Cu2P2Zr in P-3m1, +0.8% equibiaxial strain in (0001) by DFT (PBEsol) => lattice parameter along the a axis 3.811 Å, length of lattice vector c 6.059 Å, mass density 6.106 g cm⁻³, ⟨d_NN⟩ 2.367 Å, minimum distance from Zr to its nearest neighbors 2.677 Å, maximum first-shell Zr–neighbour separation r_max 2.677 Å
MoTe4Ti in P4/mmm, +1.5% equibiaxial strain in (001) by vdW-DF-cx => magnetic moment per atom 0.39 Bohr magnetons per atom
AlBi2FeO6 in R3, +1.5% equibiaxial strain in (0001) by DFT (PBE) => lattice parameter along the a axis 5.622 Å, length of lattice vector c 13.75 Å, mass density 7.895 g cm⁻³, ⟨d_NN⟩ 2.011 Å, minimum distance from O to its nearest neighbors 1.907 Å, maximum first-shell O–neighbour separation r_max 2.032 Å
Ni3PtSi4 in Pm, -0.5% equibiaxial strain in (100) by DFT (PBE) => lattice parameter along the a axis 5.301 Å, unit-cell edge length b 3.415 Å, length of lattice vector c 5.725 Å, mass density 7.746 g cm⁻³, ⟨d_NN⟩ 2.319 Å, minimum distance from Ni to its nearest neighbors 2.260 Å
GeSi5 in P3m1, at 1 gigapascals by PET-OMAD-S (machine-learned potential) (remark: without LO-TO splitting) => top zone-centre optical mode 501 cm⁻¹
hcp Rh by PET-MAD-S 1.6 (machine-learned potential) (remark: without LO-TO splitting) => top zone-centre optical mode 236 cm⁻¹
In3O6Sc in R-3, R-3 ordering, 12% unlike pairs by SevenNet-0 (machine-learned potential) => formation energy per atom -2.08 eV atom⁻¹
Al3LaMg2 in P6/mmm by DFT (PBEsol) => formation energy per atom -0.18 eV atom⁻¹
In2N5Sc2Y in R3m by DFT (PBE) => effective mass of electrons 0.37 m0
murdochite-type MnNi6O8 by HSEsol (remark: not the ground state) => max. atomic spin moment m_s 2.668 Bohr magnetons
α-quartz SiO2 in P3221, -1.5% biaxial strain in the (0001) plane by PET-OMat-S (machine-learned potential) => energy difference ΔE with respect to the unstrained lattice 1.805 meV/atom, avg. in-plane stress (+ = tension) -1.490 GPa
Al2As5B2In4Sb3 in Pm by DFT (PBEsol) (remark: doubtful: the gap is so narrow that the bands may be crossed or inverted) => calculated min. direct gap 0.118 eV